Calculated properties

| Crystal | Space group | System | Functional | Remark | Result |
|---|---|---|---|---|---|
| AlH(hfac)* on Ir(111) | - | hfac: hexafluoroacetylacetonate | rev-vdW-DF2 | a bond is so stretched that an adsorbate may be little more than its pieces; some starts fell apart, so it may be short-lived | shortest Al-Ir distance (adsorbate Al, surface Ir) 2.44 angstrom; shortest H-Ir distance (adsorbate H, surface Ir) 1.64 angstrom; shortest C-Ir distance (adsorbate C, surface Ir) 2.16 angstrom; shortest O-Ir distance (adsorbate O, surface Ir) 2.13 angstrom; r_max(Al–O), adsorbate-internal bonds 1.87 angstrom; r_max(O–C), adsorbate-internal bonds 1.45 angstrom |
| a-SiO2 (4.1 OH/nm²) | - | reaction O-H* + InCp → O-In* + CpH (InCp = (cyclopentadienyl)indium), 1.45 nm² supercell | ωB97M-V//r2SCAN+rVV10 | not checked against measurements; one patch of a glass that a learned potential made; the slab has a lower form | ΔE, separated reactants → adsorbed products -0.69 eV; net reaction energy with reactants and products at infinite separation -0.08 eV; desorption energy E_des of the gas-phase product 0.61 eV |
| Ge-Si bond oxidation in an aqueous medium with HO2⁻ as the oxidant (SiGe represented by a Ge(SiH3)(OH)2-SiH3 cluster) | - | 4 more waters included explicitly, 1 mol dm⁻³ etchant, oxidation proceeds stepwise | PBE0-D3(BJ)/SMD//B3LYP-D4 | this method missed its lab check; ωB97M-V's barriers for Ge and SiGe are far above those from measured etch rates | Gibbs energy of activation at 25 °C taken as the largest increase from the reactants or any preceding minimum 22.6 kJ mol⁻¹; common logarithm of the transition-state theory (TST) rate per bond per second in 1 molar etchant at 25 °C 8.8 |
| AlN | P63mc | ordered alloy with B substituting for 1 of 6 Al atoms, hexagonal wurtzite, P31m-symmetric Al5BN6 cell with no net charge, stretched along [0001], free of lateral and shear stress | r2SCAN | past the peak, where the crystal may have given way | strain perpendicular to both the pulling direction and [2-1-10] at 9.1% axial extension -1.3 % |
| Mo(111) with adsorbed BHF2 | - | - | rev-vdW-DF2 | this method missed its lab check | binding energy to the surface (negative if bound) -1.18 eV; formation energy w.r.t. HF(g) + BH3(g) + H2(g) -4.13 eV |
| NbRh | P4/mmm | r2SCAN structure | r2SCAN | the lattice has imaginary phonons at 295 K in one or more functionals | ρ₀λ product along a (constant mean free path approximation) 5.86 ×10⁻¹⁶ Ω m²; ρ₀λ product along c (constant mean free path approximation) 5.73 ×10⁻¹⁶ Ω m²; product of bulk resistivity and electron mean free path ρ_0λ (constant λ, conductivity averaged over directions) 5.82 ×10⁻¹⁶ Ω m² |
| hexagonal ZnO | P63mc | I_1 stacking fault on (0001), 2% in-plane biaxial compression | LDA on r2SCAN geometries | - | change in electron potential energy across the fault in the direction of the cation face -0.047 eV |
| monoclinic HfO2 | P21/c | N on O's site next to Si on Hf's site, charge -1, at a 4-fold site of O, C1 symmetry, local vibrational mode: the highest of 2, mainly a stretch of O-Si | r2SCAN | its lab check passed, but had no case like this | harmonic vibrational frequency 873 cm-1; harmonic wavenumber for ²⁸Si → ³⁰Si isotopic substitution at the Si atom of the defect 866 cm-1 |
| gaseous GeH2Me2 | - | name: dimethylgermane | ωB97M-V without VV10//ωB97X-D3(BJ) | - | molecular dipole moment 0.67 D |
| aq. H2O2 oxidation of SiH2(OH)-Ge(SiH3)3 (Si-Ge bond, SiGe cluster model) | - | 3 more waters included explicitly, 1 mol dm⁻³ etchant, oxidation proceeds stepwise | PBE0-D3(BJ)/SMD//B3LYP-D4 | this method missed its lab check; ωB97M-V's barriers for Ge and SiGe are far above those from measured etch rates | Gibbs energy of activation at 25 °C taken as the largest increase from the reactants or any preceding minimum 77.9 kJ mol⁻¹; common logarithm of the transition-state theory (TST) rate per bond per second in 1 molar etchant at 25 °C -0.9 |
| gaseous Si(iPr)Cl2⁻ | - | singlet, anion of: dichloro(isopropyl)silicon | ωB97X-D3(BJ) | - | q_Hirshfeld(Si) -0.05 e; Hirshfeld partial charge of the i-Pr group -0.32 e; Hirshfeld partial charge on each chlorine atom -0.31 e |
| orthorhombic TiSi2 | Cmcm | 0.2 at.% Ti-rich | PBEsol + dilute-defect thermodynamics | the same calculation in r2SCAN missed its lab check on diffusion in compounds | effective activation energy for Si vacancy-mediated diffusion along the a axis at 300 °C (formation + migration) 0.97 eV; E_a,eff(Si_i, ∥a, 300 °C), formation plus migration 5.98 eV |
| amorphous InGaZnO4 generated with a cooling rate of 270 K/ps | - | O atom (bonded to 3 Ga; 3.15 Å from the defect) at interstitial H (charge -1; as H on metal; nearest metals Zn at 1.7 Å, In at 1.9 Å, Ga at 2.9 Å, In at 3.1 Å and Ga at 3.5 Å) | r2SCAN | such values missed their lab check; a learned potential made the glass; usually not the lowest form at this charge; includes a lasting rearrangement of the glass | ¹⁷O quadrupolar coupling constant C_Q 5.26 MHz; EFG tensor asymmetry 0.37 |
| an isolated pair of neutral Al and V atoms | - | lowest electronic state found, the interaction energy over the bare nuclei's repulsion | scalar-relativistic r2SCAN | not checked against measurements; r2SCAN's free V atom has a configuration that isn't the lowest in CCSD(T) | interatomic screening function at 1.4 Å separation 0.00377; interatomic screening function at 1.5 Å separation 0.00266; interatomic screening function at 1.6 Å separation 0.00186; interatomic screening function at 1.8 Å separation 0.000593; interatomic screening function at 2 Å separation -0.000240; interatomic screening function at 2.2 Å separation -0.000725 |
| Pbcn ZrO2 (011) slab in vacuum (8 cation layers) | - | indexed in a 5.0 × 5.6 × 5.2 Å basis, double-sided H2O adsorption, 3 per side per 38 Å² cell | r2SCAN+rVV10 | not checked against measurements; the Pbcn crystal isn't quite a minimum; sensitive to the arrangement of H; the k-mesh can miss a band edge | ionization potential (IP) at the face with the higher vacuum level 6.65 eV; ionization potential (IP) at the face with the lower vacuum level 6.12 eV; higher-vacuum-level-side electron affinity 1.94 eV; χ (surface with lower E_vac) 1.41 eV; theoretical band gap E_g (counting any surface states) 4.71 eV |
| tetragonal (P42/nmc) HfO2 with La on 6.25% of the cation sites and Ta on 6.25% of the cation sites | - | clamped to the polar phase's (001) plane at -2% biaxial strain, in its own lowest orientation, one quasi-random Hf28La2Ta2O64 cell | LDA | the same calculation in r2SCAN+rVV10 missed its lab check; the tetragonal cell is distorted, and is tetragonal only on average | direction-averaged clamped-strain static permittivity 31.2; out-of-plane static permittivity at constant strain, with the four-fold axis perpendicular to the film 20.2; minimum principal value of the static relative permittivity tensor at fixed strain 20.1; intermediate principal value of the clamped static dielectric tensor 34.5; largest principal static ε_r at constant strain 38.9 |
| Cl2/h-BN (single molecule, free-standing monolayer, vacancy of one N and its three neighbours, 6 rim atoms replaced by O) | - | at the equilibrium physisorption geometry | HSE06-D3(BJ) on r2SCAN+rVV10 geometries | - | theoretical E_g at Γ (68-atom periodic sheet) 4.10 eV |
| GaMe adsorbed on bare Cu(111) | - | not dissociated, surface concentration 1.14E14 cm-2 | r2SCAN+rVV10 | - | Q_Bader(adsorbate), net 0.35 e; Φ(with adsorbate) − Φ(without adsorbate) -0.55 eV |
| amorphous 1:3:2 indium-gallium-zinc oxide | - | O atom (bonded to 1 In, 1 Ga and 1 Zn; 1.69 Å from the defect) at interstitial H (charge -1; as a hydroxyl; nearest metals Zn at 2.4 Å, In at 2.7 Å, Ga at 2.7 Å, Zn at 2.7 Å and In at 2.8 Å) | HSE06 on r2SCAN geometries | such values missed their lab check; a learned potential made the glass; metals trap two of the electrons, and in HSE06 such forms are almost never as stable as charge +1; includes a lasting rearrangement of the glass; the sign means little, as η is near 1 | ¹⁷O quadrupolar coupling constant C_Q 4.46 MHz |
| hexagonal SiC | P63mc | As_C at the (0001) double Shockley stacking fault (2SSF) of type (6,2), charge state +1 in 4H, measured from its bulk cubic site on whichever side of the polar fault is lower in energy, Zhdanov numbers listed towards the Si-terminated face | PBEsol on rescaled r2SCAN geometries (VASP) | not checked against measurements; uncertain by about 0.01 eV from the potential step across the fault | segregation energy in a cubic-stacked layer 0.9 Å from the fault centre towards the cation face 0.184 eV; relative energy of the site in a cubic-stacked layer 1.6 Å from the fault centre towards the anion-terminated face 0.119 eV; relative energy of the site in a cubic-stacked layer 4.1 Å from the fault centre towards the anion-terminated face 0.014 eV |
| cristobalite-like GeSe2 | I-42d | Ta_{Ge} defect | r2SCAN+rVV10 with HSE06 band edges | spin-orbit coupling matters here, and is left out; less sure for a partly filled d or f shell; a charge may not be stable; this method missed its lab check | transition level ε(−/0) measured from the VBM 1.59 eV; transition level ε(−/0) measured down from the CBM 0.79 eV; transition level ε(2−/−) measured from the VBM 1.81 eV; transition level ε(2−/−) measured down from the CBM 0.56 eV |
| gaseous MoOF4 in the saturated vapor over solid MoOF4 | - | structural motif: chains, space group: P21/c, formula units per primitive cell: 8 | r2SCAN-D4//rev-vdW-DF2 | the same calculation in rev-vdW-DF2 missed its lab check on differences between like compounds; melting and decomposition are ignored | gas-phase mole fraction at the 1 Torr saturation temperature 0.96 |
| glassy Ga2O3 | - | O atom (bonded to 3 Ga; 3.26 Å from the defect) at interstitial H (charge -1; as a hydroxyl; nearest metals Ga at 2.6 Å, Ga at 2.6 Å, Ga at 2.8 Å, Ga at 2.9 Å and Ga at 3.1 Å) | r2SCAN | not checked against measurements; a learned potential made the glass; metals trap two of the electrons, and in HSE06 such forms are almost never as stable as charge +1; includes a lasting rearrangement of the glass; without the cell's charged background, about 0.2 eV higher per unit of positive charge; with the core hole its sign may differ | O 1s binding energy shift in the initial-state approximation, relative to the O mean in the pristine film 0.41 eV; initial-state oxygen 1s core-electron binding energy minus that of the same atom without the defect 0.32 eV |
| suspended 6-cation-layer-thick TiO2 membrane cut parallel to the (100) plane of anatase (I41/amd) | - | clean surface | r2SCAN on r2SCAN+rVV10 geometries | not checked against measurements; these methods wrongly put other TiO2 phases below rutile | formation energy from the bulk rutile polymorph (P42/mnm) 242.8 meV per cation; bulk energy of the corresponding polymorph with respect to rutile (P42/mnm) -42.5 meV per cation |
| N on O's site in amorphous Ga-Zn oxide (Ga:Zn = 1:2) | - | at an O site originally bonded to Zn at 1.90 Å, Zn at 1.92 Å, Zn at 1.95 Å, Zn at 2.04 Å | HSE06 (relaxed in HSE06) | a learned potential made the glass; not checked against measurements, and a related check on crystals missed; one site in one model | correlation energy U including structural relaxation 0.37 eV |
| (20-21)[1-210] symmetric tilt grain boundary of hcp Ti | - | - | PBEsol + Landauer transport | the same calculation in r2SCAN missed its lab check; the boundary changed form in its last relaxation; its magnetic state is unsure | specific resistance, ↑ spin channel only 3.64 fΩ m²; RA of the spin-down channel alone 3.64 fΩ m² |
| interstitial hydrogen in amorphous indium gallium zinc oxide (In:Ga:Zn = 4:1:1) | - | simulation cell of 174 atoms, sample ID 7, Fermi level at the conduction band bottom, energies vs. ½H2 | HISS | a learned potential made the glass; not checked against measurements; corrected for the glass's own relaxation | formation energy at the most stable site in charge state +1 -0.94 eV |
| bare tungsten(110) | - | bis(tert-butylimido)bis(dimethylamido)molybdenum adsorbed on a full inhibitor layer of ethanol (bound by EtOH → C2H5O* + ½ H2; 6.7 per nm²), 1.48 nm² supercell | optB88-vdW//r2SCAN+rVV10 | not checked against measurements | adsorption energy of the intact molecule, negative when bound -1.07 eV |
| gas-phase reaction [Y(NCO)3]2 → 2 Y(NCO)3 | - | - | ωB97M-V//PBE0-D3(BJ) | not checked against measurements; the dimer is a loose pair | heat of dissociation at 298 K 238.2 kJ mol⁻¹; Gibbs free energy change of the reaction at 298 K and 1 bar 182 kJ mol⁻¹; Gibbs free energy change of the reaction at 500 K and 1 bar 143 kJ mol⁻¹; Gibbs free energy change of the reaction at 700 K and 1 bar 105 kJ mol⁻¹ |
| cubic CoSi2 | Fm-3m | isolated 4.91 nm thick (111) slab, 48 atomic planes, Si termination top and bottom, bulk-truncated d_12(Si–Co) = 0.77 Å, 300 K, I ∥ [1-21] | r2SCAN | not checked against measurements | ballistic electrical conductance per unit transverse length 47.7 G₀/nm; specific ballistic conductance G_b/A 0.753 ×10¹⁵ S/m²; ballistic conductance per unit area normalised by its bulk value 0.928; relative conductivity σ/σ_bulk (constant-τ approximation, same τ for both) 0.781 |
| OH⁻ attack on a Ga(OH)2(H2O)-PH2 cluster representing GaP with Ga–P bond rupture in aqueous medium | - | reactants plus 2 explicit H2O, etchant conc. 1 M, hydrolysis route | DLPNO-CCSD(T)/CBS//B3LYP-D4 plus ωB97M-V/SMD solvation | this method missed its lab check; includes the metal's uptake of water; the metal may hold too few waters | relative Gibbs energy of the pre-reactive complex (25 °C, separated reactants as zero) -65.3 kJ mol⁻¹; free energy of activation for step 1 (Ga-P bond rupture with Ga-O bond formation) relative to the separate reactants at 25 °C 35.2 kJ mol⁻¹; Gibbs energy of the intermediate relative to the separated reactants (with the bond broken and no new group other than water on the metal, 25 °C) 10.9 kJ/mol; ΔG‡(TS2, H transfer) measured from the separated reactants at 25 °C 11.2 kJ mol⁻¹; ΔG of the product complex vs. separated reactants (25 °C) -69.8 kJ mol⁻¹ |
| O vacancy close to the interface between SiO2 and the underlying Si3N4 | - | 5.2 Å from interface 2 in a-SiO2, coordinated by 2 Si | TASK | one site in one model; a metastable level in HSE06; not converged with the cell's size; the same calculation in HSE06 missed its lab check | +2/+1 CTL referenced to the VBM of amorphous Si3N4 0.65 eV |